DFT results

Pb2Sn3HgTe6 in Cm by rVV10 (remark: doubtful: it includes the strain energy of another functional's geometry) -> formation energy -0.27 eV atom⁻¹
orthorhombic MoSnPb in Ima2, orthorhombic by mBEEF -> formation energy 0.19 eV atom⁻¹
monoclinic SnGeSTe in Pm, monoclinic by rev-vdW-DF2 -> formation energy -0.29 eV atom⁻¹
rhombohedral ordered In0.2Al0.8N in R-3m, rhombohedral by LAK (remark: doubtful: it includes the strain energy of another functional's geometry) -> formation energy -0.98 eV atom⁻¹
AlGa3Te6 in P1 by PET-OMAD-S (machine-learned potential) -> formation energy -0.29 eV atom⁻¹
monoclinic PbSi3C3Sn in Pm, monoclinic by rSCAN (remark: doubtful: it includes the strain energy of another functional's geometry) -> formation energy 0.51 eV atom⁻¹
tetragonal Sc2IrSn in P4/mmm, tetragonal by DFT-LDA (remark: doubtful: it includes the strain energy of another functional's geometry) -> formation energy -0.84 eV atom⁻¹
Ir2InGa in P4/mmm by RPA@r2SCAN -> formation energy -0.32 eV atom⁻¹
Ru4Al3Ge in Im-3m by DFT (PBEsol) -> formation energy -0.59 eV atom⁻¹
tetragonal RbLiMgSe2 in I-4m2, tetragonal by DFT-LDA -> formation energy -1.32 eV atom⁻¹
orthorhombic NbTaV in Imma, orthorhombic by HSE06 hybrid DFT -> formation energy 0.03 eV atom⁻¹
Zn4Si3GeN8 in P1 by DFT (PBEsol) -> formation energy -0.75 eV atom⁻¹
WTiN in C2/m by r2SCAN meta-GGA -> formation energy -0.78 eV atom⁻¹
orthorhombic Hf2ZrWN4 in Pmm2, orthorhombic by r2SCAN meta-GGA -> formation energy -1.42 eV atom⁻¹
rhombohedral LiLuSiCO6 in R3, rhombohedral by DFT-LDA -> formation energy -2.66 eV atom⁻¹
rhombohedral Sr2CuGa in R3m, rhombohedral by MACE-MPA-0 (machine-learned potential) -> formation energy -0.26 eV atom⁻¹